At the r2SCAN+rVV10 level, the reaction Ga-O-H* + Zr(NMe2)4 → Ga-O-Zr(NMe2)3* + HNMe2 (next cycle's ligand exchange; following O-H* + GaMe3 → O-GaMe2* + CH4 and then O-GaMe2* + H2O → O-GaMe(OH)* + CH4 and then O-GaMe(OH)* + H2O → O-Ga(OH)2* + CH4; the grafted Ga is bonded to one O and one OH of the surface) on α-cristobalite SiO2(101) with a single-silanol surface concentration of 4.9 × 10¹⁴ cm⁻² (simulation cell of area 1.63 nm²) (remark: this method missed its lab check on barriers; a lower path may exist; other bonds change too; the starting surface has a lower form) shows an E_a (from the adsorbed state) of 0.64 eV, an energy of the transition state with respect to the infinitely separated reactants of -1.81 eV, a reverse activation energy relative to the adsorbed products of 1.36 eV and an overall energy barrier including desorption (largest rise from any state to a subsequent one) of 1.81 eV. According to rev-vdW-DF2//r2SCAN+rVV10, the reaction GeCl4(g) → GeCl3* + Cl* (dissociative adsorption) at the two atoms of the upper terrace's last dimer (bare Si and bare Si) on stepped silicon (001)-(2×1) surface, rebonded SB edge structure, all other surface sites capped by H (surface supercell of 4.73 nm²) (remark: r2SCAN+rVV10 missed its lab check on barriers) has an activation barrier from the adsorbed state of 0.13 eV, a TS energy vs. separated reactants of -0.24 eV, a reverse activation energy of 2.83 eV and an overall activation energy, largest rise from any state to a later one of 0.13 eV. According to rev-vdW-DF2//r2SCAN+rVV10, the reaction H2O(g) → OH* + H* (dissociative adsorption; OH goes to the Ga atom and H to the P atom) at the two atoms of one dimer (bare Ga and bare P) on clean GaP(001) (2×4) surface reconstructed with mixed dimers (simulation cell of area 2.36 nm²) (remark: r2SCAN+rVV10 missed its lab check on barriers) has an E_a (from the adsorbed state) of 0.67 eV, an energy of the transition state with respect to the infinitely separated reactants of 0.20 eV and a reverse activation energy of 0.88 eV. At the r2SCAN+rVV10 level, the reaction P (second layer) + Ge (top layer) → P (top layer) + Ge (second layer) (direct exchange between the top two layers; the two bonded atoms swap places directly, with no adatom or vacancy to help) on clean Ge(001)-2×1 (2.56 nm² cell) (remark: not checked against measurements; its electronic state is in doubt; the reference surface relaxed to a lower form) shows a reaction barrier of 1.54 eV.